Within r2SCAN, the (112) facet of Ag$_{15}$Sn$_2$P$_{15}$N$_{32}$ [I$\bar{4}$] (remark: perhaps lowered by a distortion) is found to have a specific surface energy of 1.4 J/m2.

The (121) facet of ordered GeTe$_{0.4}$S$_{1.6}$ [I$\bar{4}$] was studied in r2SCAN (remark: may be polar), where its specific surface energy equals 0.4 J/m2.

Within r2SCAN+rVV10, the (010) facet of Ba$_2$BiInSeS$_4$ [Cmc2$_1$] is found to have a specific surface energy of 0.6 J/m2.

Within r2SCAN, the (001) facet of AgInGeSe$_2$S$_2$ [C2] is found to have a specific surface energy of 0.4 J/m2.

The (011) facet of Li$_{20}$Sr$_{10}$GeSi$_8$O$_{36}$(O$_2$)$_2$ [P1] was studied in r2SCAN (remark: perhaps lowered by a distortion), where its specific surface energy equals 0.9 J/m2.

Within r2SCAN, the (210) surface of CaBiZnO2(AsO4) [Pnma] is found to have a specific surface energy of 0.8 J/m2.

The (20$\bar{2}$9) facet of Nb$_9$B$_2$N$_8$ [P$\bar{6}$m2] was studied in r2SCAN, where its specific surface energy equals 2.8 J/m2.

The (100) facet of AgCuO$_2$ [C2/m] was studied in r2SCAN+U+rVV10, where its specific surface energy equals 0.6 J/m2.

The (130) facet of Ba$_2$NiGe$_2$ [Cmmm] (no spin) was studied in r2SCAN, where its specific surface energy equals 0.6 J/m2.

The (02-21) surface of LaAl(CN2)3 [R3c] was studied in r2SCAN, where its specific surface energy equals 0.6 J/m2.

The (001) facet of CsAlO(TeO$_3$) [Pnma] was studied in r2SCAN, where its specific surface energy equals 0.2 J/m2.

The (010) facet of SnICl [Pca2$_1$] (another cut) was studied in r2SCAN+rVV10, where its specific surface energy equals 0.2 J/m2.

The (100) surface of LiAgB2S4 [I-4] was studied in r2SCAN, where its specific surface energy equals 0.5 J/m2.

Within r2SCAN, the (010) facet of Ca$_2$Re$_2$O$_7$ [Cmc2$_1$] (remark: may be polar) is found to have a specific surface energy of 0.8 J/m2.

The (01-1) surface of Ca15Sc(BO3)(SeO3)15 [P1] was studied in r2SCAN, where its specific surface energy equals 0.5 J/m2.

The (02$\bar{1}$) facet of Ni$_2$Pd$_4$Cu$_3$In$_3$ [P$\bar{1}$] (no spin) was studied in r2SCAN, where its specific surface energy equals 1.3 J/m2.

Within r2SCAN, the (10-17) surface of GeSi [R-3m] is found to have a specific surface energy of 1.2 J/m2.

The (101) surface of Rb2ScAl9C2Se12 [P-4m2] was studied in r2SCAN, where its specific surface energy equals 0.8 J/m2.

The (011) facet of LiCaLaWO$_6$ [P2$_1$] was studied in r2SCAN, where its specific surface energy equals 0.8 J/m2.

The (100) facet of Sc$_2$ZrTaRu$_4$ [P4/mmm] was studied in r2SCAN, where its specific surface energy equals 2.5 J/m2.

Within r2SCAN+rVV10, the (100) facet of GeTa$_4$Te$_4$ [Pbam] (remark: perhaps lowered by a distortion) is found to have a specific surface energy of 0.2 J/m2.

Within PBEsol, the (111) facet of HfRe [Pm$\bar{3}$m] is found to have a specific surface energy of 3.0 J/m2.

The (111) facet of K$_2$LiGdH$_6$ [Fm$\bar{3}$m] was studied in r2SCAN (remark: perhaps lowered by a distortion), where its specific surface energy equals 0.3 J/m2.

The (001) facet of Li$_2$NiHfO$_4$ [P4$_1$22] was studied in r2SCAN+U, where its specific surface energy equals 1.1 J/m2.